{"formula": "substrate-free Hf0.5Zr0.5O2 film with a thickness of 10 cation layers, cut parallel to the (111) plane of the polar Pca21 crystal", "case": "polar c axis, layer-by-layer Hf/Zr ordering, no adsorbates", "xc": "r2SCAN on r2SCAN+rVV10 geometries", "remark": "not checked against measurements; includes the effect of the field from its faces' net charge", "excess energy per surface area (mean of both faces, relative to the crystal) [J/m²]": 1.557, "energy relative to the bulk monoclinic (P21/c) phase [meV per cation]": 275.2}